Computed values

Calculations on B3 aluminum antimonide (+3% strain along [001], no Poisson relaxation) with PET-OMat-S (machine-learned potential) yield a strain energy of 6.310 meV/atom and a uniaxial stress (tension positive) of 2.170 GPa. Calculations on zinc-blende boron phosphide (+1% [111] uniaxial strain) with DFT-LDA yield a strain energy of 1.487 meV/atom and a uniaxial stress (tension positive) of 4.186 GPa.